First-principles data

compound  case  theory  remark  energy relative to the polar Pca21 film [meV per formula unit]
Sr:ZrO2 in the antipolar Pbca phase, 6.25 cation% Sr, with compensating V_O on 3.12% of O sites  in-plane cell vectors of the polar phase's (001) plane scaled by 0% biaxial strain, own orientation of lowest energy, one special quasi-random Zr30Sr2O62 cell  HSE06 on r2SCAN+rVV10 geometries  not checked against measurements  -19.6
Be-substituted m-phase ZrO2 (P21/c) with a Be cation fraction of 3.12% and a compensating O-vacancy fraction of 1.56%  in-plane cell vectors of the polar phase's (001) plane scaled by +2% biaxial strain, own orientation of lowest energy, one special quasi-random Zr31BeO63 cell  HSE06 on r2SCAN+rVV10 geometries  not checked against measurements  -99.7
aluminum and tantalum co-doped HfO2, monoclinic P21/c polymorph, 6.25% and 6.25% of cation sites respectively  in-plane cell vectors of the polar phase's (001) plane scaled by 0% biaxial strain, own orientation of lowest energy, one special quasi-random Hf28Al2Ta2O64 cell  HSE06 on r2SCAN+rVV10 geometries  not checked against measurements  -47.8
antipolar orthorhombic (Pbca) ZrO2 with Ce on 12.5% of the cation sites  clamped to the polar phase's (111) plane at -2% biaxial strain, in its own lowest orientation, one quasi-random Zr28Ce4O64 cell  DFT (PBEsol)  not checked against measurements  -6.6
yttrium-doped tetragonal ZrO2 (space group P42/nmc) with Y on 12.5% of its cation sites and compensating vacancies on 3.12% of its O sites  in-plane cell vectors of the polar phase's (111) plane scaled by 0% biaxial strain, own orientation of lowest energy, one special quasi-random Zr28Y4O62 cell  DFT-LDA  the same calculation in r2SCAN+rVV10 missed its lab check; a more distorted form of the stress-free polar phase is lower  -64.2
HfO2 (polar orthorhombic Pca2₁) doped with Y on 12.5% of the cation sublattice and charge-balanced by vacancies on 3.12% of O sites  in-plane cell vectors of the polar phase's (001) plane scaled by +2% biaxial strain, own orientation of lowest energy, one special quasi-random Hf28Y4O62 cell  DFT-LDA  not checked against measurements  -16.2
La-substituted m-phase ZrO2 (P21/c) with a La cation fraction of 6.25% and a compensating O-vacancy fraction of 1.56%  in-plane cell vectors of the polar phase's (001) plane scaled by -3% biaxial strain, own orientation of lowest energy, one special quasi-random Zr30La2O63 cell  HSE06 on r2SCAN+rVV10 geometries  not checked against measurements  -19.0
tetragonal-phase Hf0.5Zr0.5O2 with space group P42/nmc  in-plane cell vectors of the polar phase's (011) plane scaled by 0% biaxial strain, own orientation of lowest energy, one special quasi-random Hf16Zr16O64 cell  DFT-LDA  the same calculation in r2SCAN+rVV10 missed its lab check  49.3
Sr-substituted m-phase Hf0.5Zr0.5O2 (P21/c) with a Sr cation fraction of 3.12% and a compensating O-vacancy fraction of 1.56%  in-plane cell vectors of the polar phase's (001) plane scaled by +3% biaxial strain, own orientation of lowest energy, one special quasi-random Zr16Hf15SrO63 cell  HSE06 on r2SCAN+rVV10 geometries  not checked against measurements  -111.1
Sr:HfO2 in the antipolar Pbca phase, 6.25 cation% Sr, with compensating V_O on 3.12% of O sites  in-plane cell vectors of the polar phase's (111) plane scaled by 0% biaxial strain, own orientation of lowest energy, one special quasi-random Hf30Sr2O62 cell  r2SCAN+rVV10  not checked against measurements  -25.4
antipolar o-HfO2 (Pbca) with 6.25% of cation sites occupied by La and 6.25% by Ta  in-plane cell vectors of the polar phase's (001) plane scaled by 0% biaxial strain, own orientation of lowest energy, one special quasi-random Hf28La2Ta2O64 cell  DFT (PBEsol)  not checked against measurements  -13.9
Ce-substituted Pbca HfO2 (antipolar orthorhombic), Ce/(all cations) = 12.5%  in-plane cell vectors of the polar phase's (001) plane scaled by -2% biaxial strain, own orientation of lowest energy, one special quasi-random Hf28Ce4O64 cell  r2SCAN+rVV10  not checked against measurements  -38.4